compound	symmetry	functional	mean distance from the Mg site to its 2 nearest neighbours [Å]
Mg2Fe2Ge2N	C2/m	DFT (PBEsol)	2.406